First-principles data

Crystal & System & Theory & Remark & Result \\
\hline
Hf on Ti's site in amorphous Ru50Ti50 & mean over sites & r2SCAN meta-GGA & not checked against measurements; a learned potential made the glass; some hops don't start from their lowest state; only 1 site gave a value; sites were chosen for an easy hop of the host's atom & solute–vacancy binding energy for an adjacent Ti vacancy (positive = attraction) -0.05 eV; migration energy for exchange with a neighbouring Ti vacancy 0.50 eV \\
substitutional Cu on the Ti site in amorphous Ti₄₇N₃₃O₂₀ & sample mean, one value per site & PBEsol on r²SCAN geometries & not checked against measurements; a learned potential made the glass; only 1 site gave a value; sites were chosen for an easy hop of the host's atom & solute–vacancy binding energy for an adjacent Ti vacancy (positive = attraction) -0.32 eV \\